First-principles data

Crystal; Space group; Case; Theory; Remark; Energy measured from that of the P3m1 ordering with an unlike-pair fraction of 40% [meV/atom]
MgCd2ZnS4; P3m1; P3m1 order with 20% unlike pairs; WC; doubtful: it includes the strain energy of another functional's geometry; -0.152
In2GaAlN4; P3m1; P3m1 order with 10% unlike pairs; GFN1-xTB (tight binding); -; 37.93